Simulation summary

ωB97M-V//r2SCAN+rVV10 predicts that HCl on (2×1) Si₀.₅Ge₀.₅(100) with the dimer dangling bonds saturated by chlorine, one Cl per dimer atom (0.82 intact molecules per nm²) (remark: not checked against measurements; one random arrangement of the alloy) has an energy of adsorption, negative when adsorption is favorable of -0.16 eV.
optB88-vdW//rev-vdW-DF2 gives WOCl₂(ads) on W(110) (remark: the same calculation in rev-vdW-DF2 missed its lab check; some starts fell apart, so it may be short-lived) an Ead (negative = bound) of -5.11 eV and a ΔEf [W(s), HCl(g), H₂O(g), H₂(g) reference] of -3.91 eV.
RPBE-D3//r2SCAN+rVV10 gives benzaldehyde adsorbed on diamond(100)-(2×1), with one H on each dimer atom (0.99 intact molecules per nm²) (remark: not checked against measurements) an energy of adsorption, negative when adsorption is favorable of -0.50 eV.
rev-vdW-DF2//r2SCAN+rVV10 predicts that HfF4 adsorbed on amorphous Al2O3 with 7.2 OH per nm² (coverage 0.90 per nm², intact) (remark: not checked against measurements; one small patch, and a learned potential made the glass; the surface is metastable, as it has a lower form; a bond of the surface opens) has an energy of adsorption, negative when adsorption is favorable of -2.42 eV.
RPA@PBEsol//r2SCAN+rVV10 predicts that HF on non-crystalline SiO₂ with 2.1 O–SiMe3 and 2.1 OH per nm² (0.69 intact molecules per nm²) (remark: not checked against measurements; distant slab atoms move, so it may depend on the cell's size; one small patch, and a learned potential made the glass; the surface is metastable, as it has a lower form) has an energy of adsorption, negative when adsorption is favorable of -0.43 eV.
rev-vdW-DF2//r2SCAN+rVV10 gives pyrrole adsorbed on fluorinated monoclinic HfO2(-111), with 18.3 F per nm² (0.76 intact molecules per nm²) (remark: not checked against measurements; the surface is metastable, as it has a lower form; a bond of the surface opens) an energy of adsorption, negative when adsorption is favorable of -0.61 eV.
rev-vdW-DF2 predicts that Al(Me-amd)(CH₃CH(CH₂)CH₃)2 on the mixed Al/Rh termination of RhAl(110) (Me-amd: N,N'-dimethylacetamidinate) (remark: this method missed its lab check) has an Ead (negative = bound) of -2.02 eV and a ΔEf [Al(s), CH₄(g), NH₃(g), H₂(g) reference] of 6.42 eV.
optB88-vdW//rev-vdW-DF2 gives HF adsorbed on Si-terminated t-WSi₂(112) (remark: the same calculation in rev-vdW-DF2 missed its lab check) an Ead (negative = bound) of -0.27 eV.